Computed values

InSbS3 in Pnma, carriers: electrons | HSE06 with spin-orbit coupling where it matters, at 300 K | electron density-of-states effective mass (HSE06): 0.99 m0
Cs2FeO4 in Pnma | r2SCAN (remark: the magnetic order is undecided) | magnetic moment: 0.00 μ_B/atom